{"formula": "monoclinic La3In2Ga2", "sg": "C2/m", "case": "(010)-oriented surface, 10.4 Å thick film", "xc": "optB88-vdW", "DOS within ~0.2 eV of EF [states/eV per atom]": 0.973}
{"formula": "orthorhombic TaV3Mo4", "sg": "Pmmm", "case": "titanium on the vanadium site (Ti(V)) (site 1 of 2), 1/12 substitution", "xc": "r²SCAN", "lattice constant a [angstrom]": 3.117, "cell parameter along the b axis [angstrom]": 4.417, "c lattice constant [angstrom]": 8.717, "⟨d⟩ from the doped site to its 8 NNs [angstrom]": 2.688, "relative change in volume per atom [%]": 0.554}
{"formula": "LaAlGe", "case": "(110)-oriented film, approx. thickness 8 Å, Ga instead of the outermost Al", "xc": "PBEsol", "electron work function [eV]": 3.6}
{"formula": "tetragonal NbPd3Zn2", "sg": "P4/mmm", "case": "tantalum on the niobium site (Ta(Nb)), 1/4 substitution", "xc": "r²SCAN", "lattice constant a [angstrom]": 2.865, "c lattice constant [angstrom]": 10.70, "⟨d⟩ from the doped site to its 12 NNs [angstrom]": 2.840, "relative change in volume per atom [%]": -0.034}